* gas-phase reaction Co(CO)2(NO)(py) → Co(CO)(NO)(py) + CO, py: pyridine: PBE0-D3(BJ) interatomic distance from cobalt to the carbon atom of the leaving ligand in the reactant 1.798 angstrom, total Wiberg-Mayer bond order to the dissociating ligand 0.75, relaxed force constant of the breaking bond 234 N/m, Q_Bader(L), L = leaving ligand, reactant geometry -0.21 e, bond snapping energy (electronic, unrelaxed fragments) 168 kJ mol⁻¹
* pristine (100) facet of Cu, ordered monolayer of the thiol C10H5F17S (R-SH → RS* + ½ H2, R = 1H,1H,2H,2H-perfluorodecyl), 3.16 molecules per nm², 1 per cell: r²SCAN+rVV10 on rev-vdW-DF2 geometries (remark: not checked against measurements; without the metal adatoms that real thiolates bind) energy change per molecule on reaction of the gas with the uncoated surface (negative if energy is released) -2.59 eV
* wurtzite AlN with Lu on 33.3% of the cation sites, (0001) film at +3% biaxial strain, one quasi-random Al32Lu16N48 cell, single domain: DFT (LDA) (remark: not checked against measurements) stiffness coefficient C11 260 GPa, stiffness coefficient C12 127 GPa, stiffness coefficient C13 127 GPa, stiffness coefficient C33 169 GPa, stiffness coefficient C44 107 GPa
* amorphous SiO2 surface with OH at an areal density of 4.1 nm⁻², O atom (in Cl2MoO; bonded to Mo) of the adsorbed product of the step O-H* + O-MoOCl3* → (O)2MoOCl2* + HCl (earlier: MoOCl4 binds at O-H and loses Cl as HCl), coverage 0.69 per nm²: PBEsol ΔSCF on r²SCAN+rVV10 geometries (remark: its lab check passed, but had no case like this; one small patch, and a learned potential made the glass; the surface is metastable, as it has a lower form; the product may have lower forms) binding energy E_b of the oxygen 1s level with respect to the vacuum level of the surface without adsorbates (calibrated to one measured line) 538.09 eV, O 1s binding energy shift relative to the substrate peak -0.07 eV
* the reaction Al(C2H5)2(acac)* → Al(C2H5)(acac)* + C2H5* on Al/Ni-terminated NiAl(110), acac: acetylacetonate: optB88-vdW//rev-vdW-DF2 (remark: this method puts whole depositions too far uphill) reaction energy at infinite separation of the adsorbed species -0.12 eV
* an adlayer of CHC on Co/Si-terminated CoSi2(110), 1.21 nm² cell: RPBE//rev-vdW-DF2 (remark: not checked against measurements; lies above a mixture of thinner and denser layers in rev-vdW-DF2) average formation energy per adsorbed species at 7.4 per square nanometre, relative to CH4 and H2 in the gas phase 4.24 eV, average formation energy per adsorbed species at 8.2 per square nanometre, relative to CH4 and H2 in the gas phase 4.36 eV
* Al2Lu (Fd-3m), vacancy-mediated Lu self-diffusion jump, 3.34 Å jump with fractional vector 0.25, 0.25, 0.25: r²SCAN + a wind-force scattering model (remark: this method missed its lab check; its sign is often wrong in transition metals) K (= Z*_w·ρ, j ∥ jump direction, negative along the electron flow) -290 micro-ohm cm
* gas-phase dissociative ionization e⁻ + BH(OiPr) → BH⁺ + OiPr + 2 e⁻: PBE0-D3(BJ)//ωB97X-D3(BJ) (remark: not checked against measurements) thermochemical onset at 0 K 14.89 eV
* O_i in a melt-quenched a-InGaZnO4 model, dT/dt = -3 K/ps during the quench, at a site where it rests at charge 0 as a peroxide ion, with O bonded to Ga at 1.98 Å, In at 2.13 Å, and O bonded to Zn at 2.01 Å, In at 2.23 Å, Fermi level at the conduction band minimum, against ½O2: DFT (r2SCAN) (remark: a learned potential made the glass; not checked against measurements, and a related check on crystals missed; a single hole may be bound too weakly; one site in one model) defect formation energy E^f[X^q] for q = -1 0.25 eV
* gaseous GeHF, name: fluorogermylene: CCSD(T)//ωB97X-D3(BJ) vertical IP 10.05 eV
* an adatom of Ni on free-standing monolayer GaS: hybrid DFT (HSE06) (remark: such sites, shapes and spins missed their lab check) net atomic charge of Ni from Bader analysis, charge state -2 0.10 e
* threefold-coordinated Si with back bonds to one Ge, one O and one Si near the interface of HfO2/SiO2 on Si-strained Si0.75Ge0.25(001), 0.6 Å into the Si0.75Ge0.25 from interface 1, the upper (001) face of Si0.75Ge0.25 against SiO2, total charge 0, reaction: Si• + HCl → Si-Cl + H: hybrid DFT (HSE06) (remark: one path at one site in one model; the molecule starts bonded to another atom; the released atom ends up bonded, not free; an end point may not be fully relaxed; not checked against measurements) initial-state energy, E_IS, with the lone neutral dangling bond and HCl in the gas phase as the energy zero -0.49 eV
* gas-phase reaction GeCl3(NHMe) → GeCl3 + NHMe: ωB97M-V//PBE0-D3(BJ) (remark: not checked against measurements) bond dissociation enthalpy at 298 K 321.0 kJ mol⁻¹, Δ_rG (298 K, 1 bar) 269 kJ mol⁻¹, Δ_rG (500 K, 1 bar) 233 kJ mol⁻¹, Δ_rG (700 K, 1 bar) 197 kJ mol⁻¹
* a free-standing (100) film of 8 cation layers cut from tetragonal (P42/nmc) HfO2, indexed on a 3.6 × 3.6 × 5.2 Å cell, with 3 × (O replaced by NH) on each face per 37 Å² cell: LDA on r²SCAN+rVV10 geometries (remark: not checked against measurements; it may have no barrier to the lower form; only metastable) surface formation energy (mean of both faces, relative to the crystal and free NH3 and H2O at 0 K) 2.87 J m-2, E_form referenced to monoclinic P21/c bulk and free molecular NH3 and H2O at 0 K 938.3 meV per cation
* loss of CH3* from Al(CH3)* to leave Al* on the Ru(0001) facet: r²SCAN+rVV10//rev-vdW-DF2 (remark: the same calculation in rev-vdW-DF2 missed its lab check) E_TS − E_IS, with the adsorbed reactant as initial state 0.79 eV
* Si(001)-(2×1):H surface (termination intact outside the sites involved), band of the antisymmetric deformation of SnH3 bonded to Ge (2 modes per cell) at the reacting site after the step SnH4(g) → SnH3* + H* (at the two atoms of one dimer (bare Ge and bare Ge)), 2.4 nm² cell: r²SCAN+rVV10 (remark: not checked against measurements; this method's intensities are noisy on Si and Ge, and weak ones by twofold or more; the product may have lower forms) absolute IR intensity A per cell (E-field perpendicular to the surface) 6.7 km/mol
* Ti at the coincidence interface of Ru(0001) with TiN(001), one solute atom per 1.01 nm², matched at 16:11 surface cells, rotated by 4.3°, TiN strained by 3.1% and -0.2%: DFT-PBEsol (remark: not checked against measurements; an idealized interface, with no sites tried inside the TiN) solute segregation energy to the lowest-energy site from a substitutional site in bulk Ru (negative if bound) -0.80 eV
* sulfur–gallium neutral-atom pair in isolation, lowest electronic state found, spin-unrestricted: scalar-relativistic Hartree-Fock (remark: unlike r2SCAN's) net number of unpaired electrons at 0.3 Å 3
* monoclinic ZrO2 (P21/c), H_i–H_i pair, charge +1, spin 1/2, about C1 symmetry, nucleus: Zr with 7 O at 2.07 to 2.27 Å, 3.25 Å from the atom with the most spin: PBEsol on HSE06 geometries (remark: hardly checked against measurements for such a metal; this charge is never the stable one; much of the isotropic part may be the PAW potential's error; the isotropic part is numerically unsure by about 3 MHz; the orbital term is left out, and may be large; the isotropic part lacks core polarization) ⁹¹Zr isotropic hyperfine coupling constant 18.6 MHz
* breakdown of Ti(NH2)F2 already adsorbed on N/Ti-terminated TiN(100) into TiF2* and NH2*: rev-vdW-DF2 Ti-N bond length in the transition state (breaking bond) 2.96 angstrom, magnitude of the imaginary vibrational wavenumber at the saddle point, slab kept rigid 246 cm⁻¹, net adsorbate charge at the transition state from Bader analysis -0.64 e, zero-point vibrational energy correction to the forward reaction barrier -0.02 eV
* the gas-phase dissociation ZrCl(OMe)3 → Zr(OMe)3 + Cl: B2GP-PLYP-D3(BJ)//ωB97X-D3(BJ) (remark: not checked against measurements) BDE at 0 K 5.22 eV
* S substituting for Al at the Σ3 (111)[1-10] symmetric tilt grain boundary in CsCl-type RuAl, most stable site, one solute atom per 0.62 nm²: DFT (r2SCAN) shortest S-Ru distance from the solute 2.28 angstrom, shortest S-Al distance from the solute 3.07 angstrom, q_Bader of the S solute -0.60 e, atomic volume of the S solute (Voronoi) 13.3 Å³
* aqueous-phase, H2PO4⁻-mediated Si–N hydrolysis of the SiN_x cluster model Si(NHSiH3)2F-NHSiH3, 3 further explicit waters, etchant at 1 mol/L, associative path: ωB97M-V/SMD//B3LYP-D4 (remark: this method missed its lab check) ΔE_elec of the reactant complex vs. separated reactants -25.8 kJ mol⁻¹, E_el(TS1, Si-O formation) − E_el(separated reactants) -14.4 kJ mol⁻¹, electronic energy of adduct IM1 with respect to the separated reactants -41.2 kJ mol⁻¹, E_el(TS2, H transfer) − E_el(separated reactants) -23.3 kJ mol⁻¹, ΔE_elec of INT2 (adduct) vs. separated reactants -29.0 kJ mol⁻¹, electronic energy of TS3 (H transfer) relative to the separated reactants -19.2 kJ mol⁻¹
* one manganese atom on an unsupported, defect-free hexagonal bilayer of SiO2, where it lands, in a periodic sheet of 84 atoms: HSE06+rVV10 on r²SCAN+rVV10 geometries highest occupied level relative to vacuum on the atom side -4.67 eV, ε_LUMO relative to E_vac on the atom's side -2.29 eV